HSE06 ΔSCF on r2SCAN+rVV10 geometries gives a C atom (bonded to 3 H and C; one of 2 alike) of intact adsorbed ZnEt2 on bare, unpassivated ($\bar{1}$11) surface of the monoclinic polymorph of ZrO$_{2}$ (coverage = 0.75/nm2) (remark: its lab check passed, but had no case like this) a C 1s core ionization energy (relative to the vacuum level of the surface with no adsorbate, calibrated using one experimental peak) of 289.72 eV.

r2SCAN+rVV10 predicts that Cl-adsorbed Ir(100) (θ = 13.6 Cl/nm², initially adsorbate-free surface) (1.18 nm² supercell) (remark: a rebuilt layer, which a real surface needn't reach; this method missed its lab check on level shifts) has a work function Φ of 6.61 eV and a work function shift with respect to the unmodified surface of 0.88 eV.

a mean-field microkinetic model on rev-vdW-DF2 (worse than guessing on published processes) gives Mo(CO)6 + O2 + H2 thermal ALD of Mo on an Mo(111) substrate, reactants dosed in the order listed (doses: 10 Pa for 2 s then 100 Pa for 10 s then 100 Pa for 10 s, with 5 s purges) (remark: this model missed its lab check; the model has no sink for the precursor's carbon, so any that stays limits growth; saturation is unsure, as dense layers rebuild the surface; unlimited, CVD-like growth from an endless supply of gas, with solid C favoured; the precursor alone deposits more if its residues can form a compound) a net Mo growth per cycle at 200 °C of 330 atoms/nm², a net Mo growth per cycle at 300 °C of 16000 atoms/nm² and a net Mo growth per cycle at 400 °C of 9200 atoms/nm².

G0W0@ωB97X-D3(BJ)//ωB97X-D3(BJ) predicts that gaseous MoCl(PMe3)2 (name: chlorobis(trimethylphosphine)molybdenum) (remark: not checked against measurements) has a vertical ionization energy from occupied level 1 (counted from the HOMO, degenerate levels as one) of 5.3 eV, a vertical ionization energy from occupied level 2 (counted from the HOMO, degenerate levels as one) of 6.3 eV, a vertical ionization energy from occupied level 3 (counted from the HOMO, degenerate levels as one) of 6.7 eV, a vertical ionization energy from occupied level 4 (counted from the HOMO, degenerate levels as one) of 7.0 eV, a vertical ionization energy from occupied level 5 (counted from the HOMO, degenerate levels as one) of 9.5 eV and a vertical ionization energy from occupied level 6 (counted from the HOMO, degenerate levels as one) of 9.9 eV.